compound; symmetry; case; functional; remark; highest phonon wavenumber at q = 0 (without LO–TO splitting) [1/cm]
TaZnGaGe; I-4m2, #119; -; r2SCAN meta-GGA; without LO-TO splitting; 226
Au3Pd2; I4/mmm, #139; -; DFT (PBEsol); without LO-TO splitting; 189
layered LiNbO2; -; +2% equibiaxial strain in (10-10); DFT-LDA; without LO-TO splitting; 704
Zr5Co; P4/mmm, #123; lattice fixed to that of Ti5Co; DFT (PBEsol); without LO-TO splitting; 305
Zr6PdSb; Pm-3, #200; -; DFT (PBEsol); without LO-TO splitting; 254
Pt6GaSb; Fm-3m; -; SG4; without LO-TO splitting; 200
CaZn2In; P4/mmm, #123; -; r2SCAN meta-GGA; without LO-TO splitting; 214
NaLi2AcP2; P-3m1, #164; -1.5% equibiaxial strain in (0001); r2SCAN meta-GGA; without LO-TO splitting; 388
ordered Mg0.5Zn0.5O; P4/nmm, #129; -; DFT (PBEsol); without LO-TO splitting; 566
PdCuZn; I4mm, #107; -; DFT (PBEsol); without LO-TO splitting; 211
Sc2InAl3N6; P3m1, #156; -; DFT (PBEsol); without LO-TO splitting; 739
Ba3Sr3P3ICl2; Cm; -3.6% biaxial strain in the (001) plane, other dimensions held; DFT (PBEsol); without LO-TO splitting; 269
CdB2PbO6; R-3, #148; +1.2% equibiaxial strain in (10-10); DFT (PBEsol); without LO-TO splitting; 1206
Ti2PtNiGe2; R3m, #160; +1% [0001] uniaxial strain; DFT (PBEsol); without LO-TO splitting; 292
L12 ZrAl3; Pm-3m, #221; external pressure of 3 GPa; EAM (force field); without LO-TO splitting; 283
WRh2Ni; I4/mmm, #139; -; r2SCAN meta-GGA; without LO-TO splitting; 235